Computed values

crystal, case, functional, remark, result
amorphous In-Ga-Zn oxide (In:Ga:Zn = 2:1:1), "O atom (bonded to 3 In and 1 Zn; 2.94 Å from the defect) at an O vacancy holding one H (charge -1; as H on metal; the missing O was bonded to 1 In, 1 Ga and 2 Zn; nearest metals In at 1.8 Å, Zn at 2.0 Å, Zn at 2.3 Å, Ga at 2.7 Å and Ga at 3.5 Å)", r²SCAN, "such values missed their lab check; a learned potential made the glass; it may ionize in a larger cell; metals trap two of the electrons, and in HSE06 such forms are almost never as stable as charge +1", NQCC C_Q for ¹⁷O -2.22 MHz; EFG tensor asymmetry 0.46
the aqueous cleavage of the Ge-O bond of Ge(OH)3-OGe(OH)3 (a cluster model of GeO2) by H2O2 (keeping its O-O bond), "3 further explicit waters, etchant at 1 mol/L, associative path", ωB97M-V/SMD//B3LYP-D4, this method missed its lab check, "E_elec(RC) rel. to isolated reactants -65.0 kJ mol⁻¹; electronic energy of the first transition state (Ge–O bond formation with hydrogen transfer) with respect to the isolated reactants -29.8 kJ mol⁻¹; relative electronic energy of the first intermediate (adduct, separated reactants = 0) -32.1 kJ mol⁻¹; second-step (H transfer) transition-state electronic energy relative to the reactants at infinite separation -21.4 kJ mol⁻¹; electronic energy of the adduct intermediate IM2 with respect to the separated reactants -25.0 kJ mol⁻¹; ΔE(TS3, Ge–O cleavage) relative to isolated reactants -29.7 kJ mol⁻¹"